First-principles data

| Crystal | Symmetry | Case | Method | Result |
|---|---|---|---|---|
| lanthanum copper oxytelluride (LaCuOTe) | P4/nmm, tetragonal | - | r2SCAN with independent particles and HSE06's gap, where absorption reaches 1 per μm | absorption onset (α = 1 μm⁻¹) 2.38 eV |
| Mg₄ZnSe₅ | P2₁, monoclinic | temperature: 900, bands: hse06, carriers: electrons, doping: 19 | phonons at Γ and the response to a field (r2SCAN) | total (electronic + ionic) dielectric constant passed to AMSET 7.2; effective PO phonon energy ħω_PO 39 meV |
| YGa₃N₄ | Cm, monoclinic | temperature: 300 | HSE | component of the lattice thermal conductivity tensor along c at room temperature (DFT-HSE06, BTE) 19.48 W/m·K |
| Sr3CaPd | Cm | - | r²SCAN | modulus of rigidity 9 GPa; E-modulus 23 GPa |